First-principles data

A defect pair of a vacant silicon site and phosphorus substituting for silicon in beta-silicon nitride (defect charge of -3) was studied in r2SCAN (remark: such values missed their lab check), where its initial-state N 1s BE shift vs. pristine bulk (one atom, 1.1 Å from defect center) equals -2.61 eV, its initial-state N 1s BE shift vs. pristine bulk (one atom, 1.8 Å from defect center) equals -1.00 eV, its initial-state N 1s core-level binding-energy shift relative to the perfect crystal, averaged over 2 atoms 2.1 Å from the defect center equals -0.71 eV, its initial-state Si 2p BE shift vs. pristine bulk (one atom, 2.7 Å from defect center) equals -1.61 eV, its initial-state N 1s BE shift vs. pristine bulk (one atom, 3.0 Å from defect center) equals -3.52 eV and its initial-state Si 2p core-level binding-energy shift relative to the perfect crystal, averaged over 2 atoms 3.0 Å from the defect center equals -0.99 eV.
A defect pair of fluorine in an interstitial position and phosphorus substituting for nitrogen in alpha-gallium nitride (defect charge of +3) was studied in r2SCAN (remark: such values missed their lab check), where its initial-state N 1s BE shift vs. pristine bulk (one atom, 3.8 Å from defect center) equals 0.86 eV.
A defect pair of hydrogen in an interstitial position and gallium substituting for aluminum in 2H-aluminum nitride (defect charge of -1) was studied in r2SCAN (remark: such values missed their lab check), where its initial-state N 1s core-level binding-energy shift relative to the perfect crystal, averaged over 2 atoms 1.7 Å from the defect center equals -0.43 eV, its initial-state N 1s BE shift vs. pristine bulk (one atom, 2.4 Å from defect center) equals -0.90 eV, its initial-state ΔE<sub>B</sub>(N 1s), defective minus perfect crystal, for a single atom 2.8 Å from the defect centre (lower signed value of 2 site types there) equals -0.61 eV, its N 1s BE shift vs. defect-free bulk in the initial-state approximation (single atom 2.8 Å from the defect centre, higher-valued of 2 environments at this distance) equals -0.20 eV, its initial-state N 1s BE shift vs. pristine bulk (one atom, 3.0 Å from defect center) equals -0.19 eV and its initial-state N 1s core-level binding-energy shift relative to the perfect crystal, averaged over 2 atoms 3.3 Å from the defect center equals -0.90 eV.
A vacant oxygen site in sinoite (disilicon dinitride oxide) (defect charge of 0) was studied in r2SCAN (remark: such values missed their lab check), where its initial-state N 1s core-level binding-energy shift relative to the perfect crystal, averaged over 2 atoms 2.5 Å from the defect center equals 0.17 eV, its initial-state N 1s core-level binding-energy shift relative to the perfect crystal, averaged over 4 atoms 2.7 Å from the defect center equals 0.11 eV, its initial-state O 1s core-level binding-energy shift relative to the perfect crystal, averaged over 2 atoms 3.4 Å from the defect center equals 0.00 eV, its initial-state N 1s BE shift vs. pristine bulk (one atom, 3.5 Å from defect center) equals 0.00 eV and its initial-state N 1s BE shift vs. pristine bulk (one atom, 3.6 Å from defect center) equals 0.00 eV.